[LAK on r2SCAN geometries] InGaZnO4 (amorphous, low density, 5.53 g/cm³), Zn atom (bonded to 5 O; to 4 O without the defect; 3.19 Å from the defect) at an O vacancy holding two H (charge 0; as two H on metals; the missing O was bonded to 1 In, 1 Ga and 1 Zn; nearest metals Zn at 2.6 Å, In at 2.6 Å, Ga at 2.7 Å, Zn at 2.9 Å and Zn at 3.2 Å) (remark: such values missed their lab check; a learned potential made the glass): C_Q (e²qQ/h) of ⁶⁷Zn = 13.2 MHz